With r²SCAN, we obtain for a neutral missing calcium atom (next to 7 Ag, 1 Bi and 6 Ca) in Ca4Ag3Bi in R-3m (supercell of 32 atoms) an electronic density of states near the Fermi level (within about 0.4 eV) of 0.452 states/eV per atom.

With MACE-MPA-0 (machine-learned potential), we obtain for the (100) surface of TaFePt2 in I4/mmm (7.7 Å film) a specific surface energy of 2.29 J m⁻².

Calculations on a (1 1 0) slab of K2Li2SnTe4 in Fmm2 (17.3 Å thick film) with HSE06 yield an electron affinity χ of 3.99 eV.

Experimentally, RbFeS2 (C2/c) has an ordered moment of 1.83 μB (for Fe, moment slightly tilted from chain axis). With PBEsol, we obtain for RbFeS2 in Immm a maximum local spin moment of 2.442 Bohr magnetons.